Fd-3m diamond containing 5.5×10²¹ cm⁻³ of substitutional N (3.12% of all C sites) (periodic array of neutral dopants, at the undoped r2SCAN lattice, site symmetry 3m, no spin-orbit coupling) was studied in DFT-r2SCAN (remark: not checked against measurements), where its calculated majority-channel N p gap-level centroid, E − E_VBM equals 2.35 eV, its calculated bottom of the majority-spin N p level in the gap above the valence band edge equals 2.03 eV, its calculated top of the majority-spin-channel N p defect band in the gap, referenced to the VBM equals 2.68 eV, its majority-spin N p gap-state occupancy equals 100 % and its N weight of the majority-spin N p gap level equals 28 %.